First-principles data

Q: What does ωB97M-V//ωB97X-D3(BJ) give for gaseous PtCl4 (name: platinum tetrachloride)?
A: The anion energy change on optimisation from the neutral molecule's geometry is -0.17 eV.